## Au2SnBi [Pmmn, No. 59]
r2SCAN results
D(E) averaged from about 0.2 eV below to about 0.2 eV above EF: 0.396 states/eV per atom

## HfCoSi [P4/nmm, No. 129], (100)-oriented surface, 11.1 Å thick film
BEEF-vdW results
D(E) averaged from about 0.2 eV below to about 0.2 eV above EF: 0.725 states/eV per atom

## Pd8Al [I4/mmm]
r2SCAN+D3(BJ)-ATM+SOC results
D(E) averaged from about 0.2 eV below to about 0.2 eV above EF: 1.027 states/eV per atom

## Mg3ScNi4 [P4/mmm], (110) surface, 4.4 Å film
PBEsol results
D(E) averaged from about 0.2 eV below to about 0.2 eV above EF: 0.761 states/eV per atom

## WRhPt [Imm2, No. 44], (100)-oriented surface, 4.1 Å thick film
HSE06 results
D(E) averaged from about 0.2 eV below to about 0.2 eV above EF: 0.428 states/eV per atom

## NiB4 [R-3m, No. 166], (11-20)-oriented surface, 8.7 Å thick film
HSE12s results
D(E) averaged from about 0.2 eV below to about 0.2 eV above EF: 0.143 states/eV per atom

## TiPd3 [I4/mmm, No. 139]
HSE06 results
D(E) averaged from about 0.2 eV below to about 0.2 eV above EF: 0.299 states/eV per atom
Fermi-surface average of vF: 5.527 10⁵ m/s

## MnPt5 [Cmmm, No. 65], (100)-oriented surface, 7.7 Å thick film
HSE06 results
D(E) averaged from about 0.2 eV below to about 0.2 eV above EF: 0.514 states/eV per atom
spin polarization around the Fermi energy: 6.66 %
highest spin moment of any atom: 4.519 μ_B

## La2AgCu [Pmn21, No. 31], (010)-oriented surface, 7.5 Å thick film
r2SCAN results
D(E) averaged from about 0.2 eV below to about 0.2 eV above EF: 0.903 states/eV per atom

## CaMgYZn [F-43m, No. 216], (110)-oriented surface, 5.2 Å thick film
PBEsol results
D(E) averaged from about 0.2 eV below to about 0.2 eV above EF: 0.666 states/eV per atom

## Pt2Cu [Cmcm, No. 63], (100)-oriented surface, 5.6 Å thick film
PBEsol results
D(E) averaged from about 0.2 eV below to about 0.2 eV above EF: 1.407 states/eV per atom

## Mg5Bi [R32]
r2SCAN results
D(E) averaged from about 0.2 eV below to about 0.2 eV above EF: 0.454 states/eV per atom